Computed values

compound & space group & theory & result \\
\hline
Zr2AuGe2 & P4/mbm & DFT-r2SCAN & interband ε2 (3 eV) 18; interband ε2 (5 eV) 12 \\
Ag2CuSiSe4 & I-4 & DFT-r2SCAN & interband ε2 (3 eV) 2.4; interband ε2 (5 eV) 7.8 \\
Mg3Ga12Sn & P4/mmm & DFT-r2SCAN & interband ε2 (3 eV) 6.4; interband ε2 (5 eV) 1.6 \\
Hf₂GeSb & R3m & DFT-r2SCAN & interband ε2 (3 eV) 18; interband ε2 (5 eV) 10 \\
Ga5AlSn & P4/mmm & DFT-r2SCAN & interband ε2 (0.5 eV) 202; interband ε2 (0.75 eV) 157; interband ε2 (1 eV) 93; interband ε2 (1.25 eV) 79; interband ε2 (1.5 eV) 57; interband ε2 (2 eV) 20 \\
TaPt2Zn2 & Cmmm & DFT-r2SCAN & interband ε2 (3 eV) 11; interband ε2 (5 eV) 14 \\
La₂MgPd₄Ga₃ & P4̄m2 & DFT-r2SCAN & interband ε2 (0.5 eV) 97; interband ε2 (0.75 eV) 50; interband ε2 (1 eV) 29; interband ε2 (1.25 eV) 19; interband ε2 (1.5 eV) 16; interband ε2 (2 eV) 8.5 \\
W₃MoTe₂Se₄S₂ & P3m1 & r2SCAN+rVV10 & interband ε2 (3 eV) 14; interband ε2 (5 eV) 14 \\
La₂Zn₅Ge & Cmcm & DFT-r2SCAN & interband ε2 (0.5 eV) 71; interband ε2 (0.75 eV) 39; interband ε2 (1 eV) 29; interband ε2 (1.25 eV) 25; interband ε2 (1.5 eV) 25; interband ε2 (2 eV) 23 \\
Pa₇Te & Fm3̄m & DFT-r2SCAN & interband ε2 (0.5 eV) 186; interband ε2 (0.75 eV) 73; interband ε2 (1 eV) 54; interband ε2 (1.25 eV) 48; interband ε2 (1.5 eV) 40; interband ε2 (2 eV) 36 \\
BaMg₂Ga₂ & I4/mmm & DFT-r2SCAN & interband ε2 (0.5 eV) 23; interband ε2 (0.75 eV) 16; interband ε2 (1 eV) 18; interband ε2 (1.25 eV) 18; interband ε2 (1.5 eV) 18; interband ε2 (2 eV) 17 \\
BaZnIn & P6̄m2 & DFT-r2SCAN & interband ε2 (3 eV) 12; interband ε2 (5 eV) 4.2 \\
Pt₅Ge & C2/m & DFT-r2SCAN & interband ε2 (0.5 eV) 98; interband ε2 (0.75 eV) 74; interband ε2 (1 eV) 61; interband ε2 (1.25 eV) 51; interband ε2 (1.5 eV) 41; interband ε2 (2 eV) 25 \\
W2Ru5AlB2 & P4/mbm & DFT-r2SCAN & interband ε2 (3 eV) 23; interband ε2 (5 eV) 16 \\
Ca3Pt4Zn4 & Immm & DFT-r2SCAN & interband ε2 (0.5 eV) 50; interband ε2 (0.75 eV) 37; interband ε2 (1 eV) 27; interband ε2 (1.25 eV) 27; interband ε2 (1.5 eV) 27; interband ε2 (2 eV) 16 \\
V₄InAl & P4/mmm & DFT-r2SCAN & interband ε2 (0.5 eV) 16; interband ε2 (0.75 eV) 21; interband ε2 (1 eV) 14; interband ε2 (1.25 eV) 24; interband ε2 (1.5 eV) 31; interband ε2 (2 eV) 25 \\
Ca3AgGa2 & Cmmm & DFT-r2SCAN & interband ε2 (3 eV) 7.0; interband ε2 (5 eV) 4.2 \\
RhPd₃Zn₄ & Pmmm & DFT-r2SCAN & interband ε2 (0.5 eV) 30; interband ε2 (0.75 eV) 21; interband ε2 (1 eV) 22; interband ε2 (1.25 eV) 22; interband ε2 (1.5 eV) 21; interband ε2 (2 eV) 15 \\
La2In3Bi3 & Pmmm & r2SCAN+rVV10 & interband ε2 (3 eV) 13; interband ε2 (5 eV) 6.7 \\
ScOsGe & P6̄2m & DFT-r2SCAN & interband ε2 (3 eV) 20; interband ε2 (5 eV) 11 \\
Ti₂Ni₉Sn & P4/mmm & DFT-r2SCAN & interband ε2 (3 eV) 18; interband ε2 (5 eV) 7.0 \\
CuGe2Te4 & P-42m & r2SCAN+rVV10 & interband ε2 (0.5 eV) 2.6; interband ε2 (0.75 eV) 1.3; interband ε2 (1 eV) 4.8; interband ε2 (1.25 eV) 8.0; interband ε2 (1.5 eV) 9.4; interband ε2 (2 eV) 15 \\
Ca₂Pt₂AsP & Pmc2₁ & DFT-r2SCAN & interband ε2 (0.5 eV) 0.98; interband ε2 (0.75 eV) 0.79; interband ε2 (1 eV) 3.4; interband ε2 (1.25 eV) 6.2; interband ε2 (1.5 eV) 16; interband ε2 (2 eV) 20 \\
La2Pd4CuGe3 & P-4m2 & DFT-r2SCAN & interband ε2 (0.5 eV) 76; interband ε2 (0.75 eV) 45; interband ε2 (1 eV) 22; interband ε2 (1.25 eV) 19; interband ε2 (1.5 eV) 16; interband ε2 (2 eV) 12 \\
Pt₂Ge₅ & C2/c & DFT-r2SCAN & interband ε2 (0.5 eV) 58; interband ε2 (0.75 eV) 45; interband ε2 (1 eV) 38; interband ε2 (1.25 eV) 32; interband ε2 (1.5 eV) 32; interband ε2 (2 eV) 33 \\
RhPtIn2 & P4/mmm & DFT-r2SCAN & interband ε2 (3 eV) 12; interband ε2 (5 eV) 8.7 \\
Rh₄Zn₃Si & R3̄m & DFT-r2SCAN & interband ε2 (3 eV) 12; interband ε2 (5 eV) 4.5 \\
W₂RhB₂ & P4/mbm & DFT-r2SCAN & interband ε2 (0.5 eV) 52; interband ε2 (0.75 eV) 56; interband ε2 (1 eV) 43; interband ε2 (1.25 eV) 32; interband ε2 (1.5 eV) 25; interband ε2 (2 eV) 23 \\
In2S & P31m & r2SCAN+rVV10 & interband ε2 (3 eV) 16; interband ε2 (5 eV) 6.0 \\
Ta₂MoPt & P4/mmm & DFT-r2SCAN & interband ε2 (3 eV) 19; interband ε2 (5 eV) 12 \\
Pd2AuSb & P4/mmm & DFT-r2SCAN & interband ε2 (0.5 eV) 46; interband ε2 (0.75 eV) 36; interband ε2 (1 eV) 35; interband ε2 (1.25 eV) 34; interband ε2 (1.5 eV) 27; interband ε2 (2 eV) 20 \\
Zr₄Rh₃Au & Imm2 & DFT-r2SCAN & interband ε2 (0.5 eV) 84; interband ε2 (0.75 eV) 47; interband ε2 (1 eV) 31; interband ε2 (1.25 eV) 27; interband ε2 (1.5 eV) 24; interband ε2 (2 eV) 21 \\